Simulation summary

r²SCAN predicts that hexagonal YAlCO in P6₃mc, No. 186 has a shortest Al–O distance of 1.80 Å, a shortest Al–C distance of 2.12 Å and a shortest Y–O distance of 2.28 Å. r2SCAN+rVV10 shifted to the HSE06 gap predicts that trigonal KLiOsBr₆ in P3̄1c, No. 163 has a n_o(589 nm) of 1.91 and a n_c(589 nm) of 1.97. r²SCAN predicts that tetragonal Sc₄Ir₃Zn in I4/mmm, No. 139 has a rigidity modulus of 64.1 GPa, a Young's modulus (Y) of 169 GPa, a Poisson's ratio σ of 0.31, a ρ of 10.1 g/cm3, a bulk modulus −V(∂P/∂V) of 151 GPa and an A_U of 0.23. r2SCAN+rVV10 gives tetragonal NH₄InBr₄ in I4₁/a, No. 88 an effective hole mass parallel to the ab plane of 3.5 m_0 and a c-axis hole effective mass of 45 m_0. r2SCAN+rVV10 gives monoclinic LaSb₃S₆ in P2₁/m, No. 11 a pressure coefficient of the band gap dE_g/dP of -93.0 meV/GPa, a calculated volume deformation potential of the band gap a_V of 2.81 eV, a calculated direct-gap volume deformation potential a_V of 2.04 eV and a bulk modulus −V(∂P/∂V) of 30.3 GPa. r²SCAN predicts that rhombohedral Sc₂MgHf in R3̄m, No. 166 has a Fermi-level DOS projected onto Sc 3d orbitals (per eV per Sc atom) of 0.76 and a Fermi-level DOS projected onto Hf 5d orbitals (per eV per Hf atom) of 0.85. r²SCAN gives monoclinic LaAuSn₂ in P2₁/m, No. 11 a rigidity modulus of 30.9 GPa, a Young's modulus (Y) of 79.3 GPa, a Poisson's ratio σ of 0.28, a ρ of 8.93 g/cm3, a bulk modulus −V(∂P/∂V) of 57.5 GPa and an A_U of 1.4. r²SCAN predicts that orthorhombic Pd₅CuAu₆ in Immm, No. 71 has a total DOS at the Fermi energy calculated with SOC of 0.44 per eV per atom. r2SCAN+rVV10 gives monoclinic CaLa₅Se₆ in C2/m, No. 12 a rigidity modulus of 36.3 GPa, a Young's modulus (Y) of 93.3 GPa, a Poisson's ratio σ of 0.28, a ρ of 6.04 g/cm3, a bulk modulus −V(∂P/∂V) of 71.7 GPa and an A_U of 2.6. r2SCAN shifted to the HSE06 gap gives rhombohedral CaTiF₆ (calcium fluorotitanate) in R3̄, No. 148 an absorption threshold for vertical transitions at α = 1 μm⁻¹ of 7.27 eV, a calculated absorption edge offset above E_g of 0.08 eV, an absorption threshold for vertical transitions at α = 10 μm⁻¹ of 7.59 eV, a direct absorption coefficient at 589 nm of 0.00 per μm and a photovoltaic efficiency limit of a 0.5 μm film from direct optical transitions of 0.0 %. r2SCAN+rVV10 gives Sr2Sb2Te in I4/mmm a Sr-site V_zz of 0.97 ×10²¹ V/m², an EFG asymmetry parameter η at the Sr site of 0.00, an absolute value of eQV_zz/h at the strontium nucleus of 7.15 MHz, a highest pure quadrupole resonance frequency of strontium of 1.19 MHz, a Sb-site V_zz of -47.4 ×10²¹ V/m² and an EFG asymmetry parameter η at the Sb site of 0.00. r2SCAN+rVV10 predicts that rhombohedral K₃NaMgCl₆ in R3̄c, No. 167 has an average QTAIM charge of K of 0.86 e, an average QTAIM charge of Na of 0.88 e, an average QTAIM charge of Mg of 1.74 e and an average QTAIM charge of Cl of -0.87 e. r2SCAN+rVV10 predicts that Rb3Dy3HfS8 in R-3m has an energy offset between the first and second valence bands of 0.00 eV. r²SCAN gives trigonal LaIr₂O₆ in P3̄1m, No. 162 an effective hole mass parallel to the ab plane of 2.6 m_0 and a c-axis hole effective mass of 8.1 m_0. r²SCAN predicts that tetragonal Zr₃PdIn₄ in P4/mmm, No. 123 has a plasma frequency of 4.20 eV, an rms band velocity at the Fermi level of 5.60 ×10⁵ m/s, a ρλ of 16.2 ×10⁻¹⁶ Ω m², a smallest principal plasma frequency of 3.58 eV, a largest principal plasma frequency of 4.49 eV and a resistivity–mean free path product along the best axis of 14.1 ×10⁻¹⁶ Ω m². r2SCAN+rVV10 predicts that monoclinic Tl₃Pr₂TbS₆ in C2/m, No. 12 (remark: 4f levels left out) has a calculated energy gap of 1.75 eV.